Simulation summary

Crystal, Space group, System, Functional, Remark, Result
rhombohedral Cd1 Hg1 S1 Se1, "R3m, #160", -, LDA, -, computed band gap 0.0 eV
CuCo2Al3, P4/mmm, -, WC, -, density of states within about 0.2 eV of the Fermi level 0.416 states/eV per atom
Ta3W, Fm-3m, on the lattice of V3W, PET-OMat-S (machine-learned potential), without LO-TO splitting, top optical phonon 256 cm-1
Ga4Al3PAs6, R3m, -, GGA-PBEsol, -, volume 22 Å³/atom